First-principles data

| crystal | space group | system | theory | remark | nearest-neighbour distance dNN of Co (neighbour: Al), charge +1 [Å] |
|---|---|---|---|---|---|
| cubic Al8SbAs7 | F-43m, cubic | Co_{i} center, atomically ordered alloy | HSE06 hybrid DFT | this charge state isn't settled | 2.55 |